DFT results

At the DFT-r2SCAN level, InSb (F-43m) at a substitutional S doping level of 9.0×10²⁰ cm⁻³ (Sb-site dopant fraction x = 6.25%) (neutral dopants in a periodic supercell, lattice constants fixed at the undoped r2SCAN+rVV10 values, without SOC) (remark: the same calculation in HSE06 missed its lab check) shows a computed band gap change of the undoped host at the same electron concentration in a jellium background of -0.004 eV.